{"compound": "ThRuGa2", "space_group": "P21/m", "method": "r2SCAN", "mean atomic volume [Å^3/atom]": 19.2}
{"compound": "Ca₄CuP₃", "space_group": "P6₃/mmc", "method": "r2SCAN", "mean atomic volume [Å^3/atom]": 23.4}
{"compound": "RbTl₃Np₂Se₆", "space_group": "C2/m", "method": "r2SCAN+rVV10", "mean atomic volume [Å^3/atom]": 31.1}
{"compound": "BiGa2OF7", "space_group": "Imm2", "method": "r2SCAN", "mean atomic volume [Å^3/atom]": 14.2}
{"compound": "TlAg2HgF8", "space_group": "F222", "method": "r2SCAN", "mean atomic volume [Å^3/atom]": 14.1}
{"compound": "Ba₃Ta₂N₅F₂", "space_group": "I4/mmm", "method": "r2SCAN", "mean atomic volume [Å^3/atom]": 16.2}
{"compound": "Sc₃GeN", "space_group": "Pm3̄m", "method": "r2SCAN", "mean atomic volume [Å^3/atom]": 16.4}
{"compound": "Ca3Ce2ThP6", "space_group": "C2/m", "method": "r2SCAN+rVV10", "mean atomic volume [Å^3/atom]": 24.8}
{"compound": "VFeGe", "space_group": "C2/m", "method": "r2SCAN", "mean atomic volume [Å^3/atom]": 12.9}
{"compound": "Sc2NiIn", "space_group": "P4/mmm", "method": "r2SCAN", "mean atomic volume [Å^3/atom]": 19.0}
{"compound": "SbO2H5Cl6", "space_group": "C2/c", "method": "r2SCAN+rVV10", "mean atomic volume [Å^3/atom]": 17.1}
{"compound": "Pd₄Sb", "space_group": "Cmmm", "method": "r2SCAN", "mean atomic volume [Å^3/atom]": 17.4}
{"compound": "K₃Pr₂ErTe₆", "space_group": "C2/m", "method": "r2SCAN+rVV10", "mean atomic volume [Å^3/atom]": 36.4}
{"compound": "ZrTa2Tc3", "space_group": "P4/mmm", "method": "r2SCAN", "mean atomic volume [Å^3/atom]": 16.4}
{"compound": "HfTiSnC", "space_group": "P-3m1", "method": "r2SCAN", "mean atomic volume [Å^3/atom]": 16.1}
{"compound": "BPSe4", "space_group": "P222", "method": "r2SCAN+rVV10", "mean atomic volume [Å^3/atom]": 24.1}